Within r2SCAN + SOC, holes in rhombohedral TlSmS2 (R-3m) is found to have a highest power factor normalised by the relaxation time at 900 K with a Seebeck coefficient of magnitude no less than 100 microvolts per K of 14 ×10¹⁰ W/(m K² s).
Within r2SCAN meta-GGA, NiRhP (P4/nmm) is found to have a ħΩ_p of 3.2 eV, a root-mean-square Fermi velocity of 0.63 ×10⁶ m/s, a spin-summed Fermi-level DOS of 0.12 per eV per atom, an electron-phonon coupling parameter λ_ep of 0.16, a λ_tr of 0.18 and a λ_tr-weighted median phonon energy of 14 meV.